Simulation summary

Within BLYP, ordered In$_{0.75}$Al$_{0.125}$Ga$_{0.125}$As$_{0.25}$Sb$_{0.75}$ (Cm) (remark: doubtful: it includes the strain energy of another functional's geometry) is found to have an enthalpy of mixing ΔH$_{mix}$ from the R3m end members In$_{3}$GaAsSb$_{3}$ and In$_{3}$AlAsSb$_{3}$ of 0.746 meV per atom.